First-principles data

We ran DFT-r2SCAN on diffusion of Zn along the (10-11)[1-210] symmetric tilt GB in hcp Ru (remark: this method missed its lab check) and found that its energy of the substitutional Zn above the most stable state of Zn there is 0.00 eV and its energy of the pair of substitutional Zn and a vacancy on Ru sites above the most stable state of Zn there is 1.93 eV.
When Zn diffusion along the coincidence interface of Rh(111) with Ti-terminated TiN(111) (matched at 16:13 surface cells, rotated by 13.9°, TiN strained by -0.4% and -0.4%) is calculated with RPBE (remark: the same calculation in r2SCAN missed its lab check; an idealized interface), the energy of the substitutional Zn above the most stable state of Zn there is 0.00 eV.